When a slab model of the orthorhombic Pca21 ZrO$_2$ (001) surface (free-standing, 6 cation layers) (c as the polar axis, (1×2) cell, adsorbates: 2 OH⁻ (positive face) and 2 H⁺ (negative face), defects per 53 Å² cell: 2 Nd_Zr and 1 V_O, dopant site: outermost cation layer at the positive polar face) is calculated with r2SCAN+rVV10 (remark: not checked against measurements; includes a lasting rearrangement of the host), the ΔE$_{sol}$ for host + hexagonal Nd$_2$O$_3$ → Nd-doped host + monoclinic ZrO$_2$ is -0.573 eV per Nd.
When a pair made of a substitutional nitrogen impurity at the oxygen site and a substitutional zirconium impurity at the hafnium site in monoclinic HfO$_2$ in P2$_1$/c (charge -1, on the O site with 4 Hf at 2.14 to 2.25 Å, atom: Hf with 6 O at 2.06 to 2.26 Å and 1 N at 2.12 Å, 2.1 Å from the defect) is calculated with PBEsol ΔSCF on r2SCAN geometries (remark: such values missed their lab check, which had only other elements; the frozen core may make Hf's shifts 10 to 20% too large), the Hf 4f core-level binding energy shift from the defect-free crystal is -0.59 eV.
We ran transition-state theory with Eckart tunneling on PW6B95-D3(BJ)//ωB97X-D3(BJ) on SiBr$_4$ + SiH$_2$I$_2$ → SiBr$_3$I + SiH$_2$BrI (gas-phase ligand exchange) (remark: not checked against measurements) and found that its log10(k$_∞$/cm³ molecule⁻¹ s⁻¹) at 100 °C is -37.5, its log10(k$_∞$/cm³ molecule⁻¹ s⁻¹) at 200 °C is -32.8, its log10(k$_∞$/cm³ molecule⁻¹ s⁻¹) at 300 °C is -29.7 and its log10(k$_∞$/cm³ molecule⁻¹ s⁻¹) at 400 °C is -27.5.
When a surface Ti atom (bonded to 5 O, and to Br of the adsorbate; 1.6 Å below the adsorbate-free surface's top heavy atom; one of 4 alike) beside intact adsorbed HfBr4 on TiO$_2$(001) (anatase, hydroxylated, terminal OH at 4.7 nm⁻²) (adsorbed at an areal density of 0.78/nm²) is calculated with r2SCAN ΔSCF on r2SCAN+rVV10 geometries (remark: its lab check passed, but had no case like this; the real surface's full reconstruction is left out; its calibration, in a metal, may not carry over; less sure, as electrons probably drifted into a level that the hole pulls down; less sure for a transition metal in a compound), the Ti 2p3/2 BE (vs. E$_{vac}$ of the adsorbate-free surface, one-point calibration to experiment) is 463.00 eV.
We ran ωB97M-V/SMD//B3LYP-D4 on the aqueous cleavage of the Si-C bond of Si(OH)2F-CH2SiH3 (a cluster model of SiC or SiCO) by water (helped by ethylenediamine) (extra explicit waters: 3, etchant: 1 M, mechanism: associative) (remark: this method missed its lab check) and found that its Gibbs energy change ΔG for forming the prereaction complex from the separated reactants at 25 °C is 1.5 kJ/mol, its Gibbs activation energy ΔG‡ of TS1 measured from the separate reactants (2 H transfers with formation of the Si-O bond, 25 °C) is 35.5 kJ/mol, its Gibbs energy of the addition intermediate at 25 °C measured from the isolated reactants is 27.2 kJ/mol, its ΔG(TS2) vs. separated reactants (Si–C scission, 2 H transfers, 25 °C) is 119.1 kJ/mol and its Gibbs free energy of the product complex relative to the separated reactants at 25 °C is -82.5 kJ/mol.
We ran RPBE + defect scattering theory on N at a vacancy of Os near Os on Al's site in tetragonal Al3 Os2 in I4/mmm (replacing one 2a Al atom) (remark: not checked against measurements; spin-orbit coupling would change it; it's magnetic in only some functionals) and found that its average residual resistivity per at.% over crystal directions, dilute limit is 110 μΩ cm per at.%.
When a pair made of a substitutional hafnium impurity at the zirconium site and a substitutional titanium impurity at the zirconium site in monoclinic ZrO$_2$ in P2$_1$/c (Q = -2, S = 1, ~C1) is calculated with PBEsol on HSE06 geometries, the total spin population on the Hf atoms is 0.02 electrons, the total spin population on the O atoms is 0.33 electrons, the total spin population on the Ti atoms is 1.30 electrons and the total spin population on the Zr atoms is 0.35 electrons.
When an In atom (with a share of the trapped electrons; neighbours O at 2.12, 2.17, 2.27 and 2.31 Å; nearest metal Zn at 2.85 Å; 1.68 Å from the defect) at an O vacancy (charge 0; the missing O was bonded to 1 In and 3 Zn; nearest metals In at 1.7 Å, Zn at 1.8 Å, Zn at 2.1 Å, Zn at 2.5 Å and In at 3.3 Å) in indium zinc oxide (amorphous, 1 In per 3 Zn) is calculated with r2SCAN (remark: such values missed their lab check, which had only other elements; a learned potential made the glass; it may ionize in a larger cell; the sign means little, as η is near 1), the QCC C_Q for In-115 is -219 MHz and the η$_Q$ is 0.94.
When the reaction P-O + CH3OH → P-OCH3 + H-O of one molecule with one P-O bond in phosphosilicate glass with one P to eight Si (modelled as Si32P4O74) (at one 1.58 Å bond picked as typical, with the attacked P bonded to 4 O, and the leaving O to 2 P at an angle of 132° to the bond, before the molecule comes) is calculated with r2SCAN+rVV10 (remark: the glass is a bond-switching model), the q$_{Bader}$(attacked P) is 3.76 e and the partial charge (Bader) on the leaving O is -1.55 e.
We ran PBEsol on randomly distributed F interstitials in tetragonal Al3 Zr1 in I4/mmm (D0_23 structure, 5.8 defects per 100 lattice sites) and found that its root-mean-square displacement of atoms from their ideal lattice positions is 0.15 Å, its greatest principal strain in any simulation cell with respect to the perfect crystal of equal volume, uncertain by ≤2 points is 0.4 %, its average number of Al neighbors per interstitial atom is 2.1 and its average number of Zr neighbors per interstitial atom is 0.9.
We ran PBEsol on the band of the C-O stretch of O bonded to C and Ru (one mode per cell) at the reacting site after the step CoCp(CO)2 → Co(C5H5)(CO)* + CO* on bare ruthenium (0001) substrate (cell covering 1.0 square nanometres) (remark: not checked against measurements; the product may have lower forms) and found that its IR intensity per cell with the field normal to the surface is 10 km/mol.
When a Zn atom (bonded to 4 O; 3.73 Å from the defect) at an O vacancy holding one H (charge +1; as H on metal; the missing O was bonded to 1 In and 3 Zn; nearest metals In at 2.0 Å, Zn at 2.1 Å, Zn at 2.3 Å, Zn at 3.1 Å and Zn at 3.2 Å) in indium zinc oxide (amorphous, 1 In per 5 Zn) is calculated with HSE06 on r2SCAN geometries (remark: such values missed their lab check; a learned potential made the glass), the nuclear quadrupole coupling constant C_Q of ⁶⁷Zn is 18.7 MHz.
When an O atom (bonded to 1 In and 2 Zn; 2.63 Å from the defect) at interstitial H (charge -1; as a hydroxyl; nearest metals Zn at 2.6 Å, Zn at 2.6 Å, In at 2.7 Å, In at 2.7 Å and Zn at 3.0 Å) in indium zinc oxide (amorphous, 1 In per 1 Zn) is calculated with r2SCAN (remark: not checked against measurements; a learned potential made the glass; it may ionize in a larger cell; metals trap two of the electrons, and in HSE06 such forms are almost never as stable as charge +1; includes a lasting rearrangement of the glass; without the cell's charged background, about 0.2 eV higher per unit of positive charge; with the core hole its sign may differ), the O 1s BE shift (initial state only) vs. mean O BE of the defect-free film is -0.51 eV and the initial-state chemical shift of the O 1s XPS binding energy from the same atom's defect-free value is -0.46 eV.
When a pair made of a substitutional hafnium impurity at the silicon site and a substitutional sulfur impurity at the oxygen site in quartz (SiO$_2$) in P3$_2$21 (charge -1, spin 1/2, about C1 symmetry, nucleus: S with 1 Si at 2.06 Å and 1 Hf at 2.42 Å, part of the defect, 2.42 Å from the atom with the most spin) is calculated with PBEsol on HSE06 geometries (remark: this charge is never the stable one; the isotropic part lacks core polarization), the A$_{iso}$(³³S) is 17.2 MHz and the anisotropic ³³S hyperfine parameter b (A∥ = a + 2b) is 12.5 MHz.
We ran PBEsol on r2SCAN+rVV10 geometries on a short-circuited Mo(110)/ZrO$_2$(001)/Mo(110) capacitor with a polar Pca2_1 film (8 cation planes (abrupt, single domain), bcc molybdenum strained to the film, P with respect to cubic fluorite, 1/2 O vacancy and 1/2 F addition per outermost cation at the top interface, P pointing toward the top interface) (remark: the same calculation in HSE06 missed its lab check) and found that its n-type Schottky barrier with polarisation pointing away from the interface is 1.22 eV, its electron Schottky barrier height with polarization pointing toward the interface is 1.37 eV, its hole SBH at the interface on the tail side of the polarization vector is 2.62 eV and its Φ$_p$ (P pointing toward the interface) is 2.47 eV.
We ran r2SCAN on HSE06 geometries on a pair made of a substitutional oxygen impurity at the arsenic site and a substitutional silicon impurity at the gallium site in As1 Ga1 (charge -1, spin 1/2, about Cs symmetry, nucleus: Ga with 4 As at 2.44 to 2.46 Å, 4.37 Å from the atom with the most spin, mean of 2 alike) (remark: this charge is never the stable one) and found that its integrated spin magnetization in the atom's Voronoi volume is 0.013 electrons.